Calculated properties

Calculations on single-layer SnS-type PbSnSe2 with upper Sn/Se and lower Pb/Se atoms (coherent polarization switching at fixed lattice, s = path length over all atoms) with r²SCAN+rVV10 (remark: not checked against measurements) yield an E(s = 0.12 Å) − E_initial of 6.5 meV per 4-atom cell, an E(s = 0.21 Å) − E_initial of 11.8 meV per 4-atom cell, an E(s = 0.31 Å) − E_initial of 13.5 meV per 4-atom cell, an E(s = 0.37 Å) − E_initial of 13.1 meV per 4-atom cell, an E(s = 0.42 Å) − E_initial of 11.8 meV per 4-atom cell and an E(s = 0.47 Å) − E_initial of 9.0 meV per 4-atom cell.
Calculations on gaseous W(NtBu)2(NMe2) (name: bis(tert-butylimido)(dimethylamido)tungsten) with binary-encounter-Bethe (BEB) theory on G0W0 levels//ωB97X-D3(BJ) (remark: not checked against measurements) yield a σ_max (total electron-impact ionization) of 43.3 Å² and a peak position of the electron-impact ionization cross section of 72 eV.
Calculations on a C atom (in C6H19N3Sb; bonded to 3 H and N; C-N 1.45 Å; one of 4 alike) of reacted Sb(NMe2)3 (turned into C6H19N3Sb (with H from the slab, on O)) on α-cristobalite SiO2(101) with 4.9 Q³ silanols/nm² (areal coverage of 0.61 per square nanometer) with r²SCAN ΔSCF on r²SCAN+rVV10 geometries (remark: not checked against measurements; other products may be lower) yield an initial-state part of the C 1s shift (relative to C bonded to 3 H and N in gaseous Sb(NMe2)3) of 0.89 eV.
With r²SCAN on HSE06 geometries, we obtain for the (F_i–Ga_Zr) defect complex in baddeleyite (zirconium oxide) (charge -1, spin 1/2, about C1 symmetry, nucleus: Zr with 8 O at 2.05 to 2.36 Å, 2.22 Å from the atom with the most spin) (remark: this charge is never the stable one) a quadrupolar coupling constant of ⁹¹Zr of 23.2 MHz and a Voronoi atomic spin population ρ of -0.014 electrons.
With r²SCAN+rVV10, we obtain for a rearranged form of fluorinated α-Al2O3(1-102), with terminal F and bridging F, after adsorbing 4.9 HF per nm² (A = 1.22 nm² per surface cell) (remark: a rebuilt layer, which a real surface needn't reach) a mean QTAIM (Bader) atomic charge in the starting surface, surface Al subsequently bonded to 1 added F of 2.59 e, a Q_Bader (mean, after modification) of surface Al bonded to 1 added F of 2.62 e, an average length of intact back bonds to F and O before modification, for surface Al that bonds to 1 added F of 1.818 Å and a mean bond distance ⟨r⟩ after surface treatment for the surviving backbonds to F and O of a surface Al atom with 1 newly attached F of 1.897 Å.
With HSE06-D3(BJ)//r²SCAN+rVV10, we obtain for the reaction H2O(g) + C2H5* → OH* + C2H6(g) (exchange with a surface group; the molecule's H atom bonds to the surface group's C atom, and the rest of the molecule stays on the surface) at a surface Ga atom on otherwise uncovered (11-20) surface of GaN (neighbouring N atom carrying H, lateral cell area 1.14 nm²) (remark: not checked against measurements; the path ends above the lowest product, and the step's own rise may be far lower) an overall reaction barrier, maximum energy rise from any state to a subsequent state, including product desorption of 1.43 eV.
With HISS, we obtain for interstitial H near the Al2O3/In0.5Ga0.5As(110) interface (0.3 Å into the amorphous Al2O3 from interface 2, the lower (110) face of In0.5Ga0.5As against Al2O3, bonded to 1 As at charge +1, bonded to 1 Al + 1 Ga at charge -1) (remark: one site in one model; shallow levels aren't counted; includes a wider rearrangement of the stack) a stable charge state at the VBM of In0.5Ga0.5As of 1 e and a lowest-energy charge state with the Fermi level at the In0.5Ga0.5As CBM of -1 e.
With DFT (PBEsol), we obtain for polar orthorhombic (Pca21) HfO2 with Sc on 12.5% of the cation sites and Mo on 6.25% of the cation sites (stress-free, one quasi-random Hf26Sc4Mo2O64 cell) (remark: not checked against measurements) a VRH bulk modulus of 189 GPa and a modulus of rigidity (Hill average) of 100 GPa.
With r²SCAN+rVV10, we obtain for one H2O molecule in non-crystalline MgSiO3 (at one cell's bottleneck, in a ring of 1 Mg, 4 Si and 5 O atoms, centred 1.8 Å from the nearest atom of the undisturbed glass, closest contact H to O 1.57 Å) (remark: a learned potential made the glass; bonds of the glass change; for the intact gas, which may also react with the glass; a lower path may be missing) a length of the activated jump of 4.3 Å, a Δr_max of the glass atoms (initial to final state of the jump) of 1.3 Å, an energy barrier for that single jump from its higher-energy side at coarser settings of 0.56 eV and a ΔE‡ for that one hop from the deeper to the shallower site (coarser settings) of 2.40 eV.
Calculations on Re on Al's site in MgAl2O4 spinel (Fd-3m) with r²SCAN with HSE06 band edges (remark: spin-orbit coupling matters here, and is left out; less sure for a partly filled d or f shell; an unsure finite-size correction; the host's gap may be too narrow) yield a transition level ε(3+/2+) measured from the VBM of 0.88 eV and a transition level ε(3+/2+) measured down from the CBM of 6.30 eV.
With hybrid DFT (HSE06), we obtain for the (V_Mg–Ti_Mg) defect complex in magnesia (charge +2, spin 1, about C2v symmetry, nucleus: O with 5 Mg at 2.13 to 2.24 Å, with the most spin, mean of 2 alike) (remark: HSE06, which gave the structure, may spread the hole too far) a net p-electron spin within the atom's projector augmented-wave sphere of 0.607 electrons.
With PBE0-D3(BJ)/SMD//B3LYP-D4, we obtain for neutral Si–N hydrolysis of SiF3-NHSi(NH2)3 (Si3N4 cluster model) in water (associative mechanism, in pure water, 3 extra water molecules treated explicitly) (remark: this method missed its lab check; the vibrations don't confirm a saddle) a free energy of the Si–O bond-forming transition state TS1 relative to the isolated reactants at 25 °C of 17.6 kJ/mol.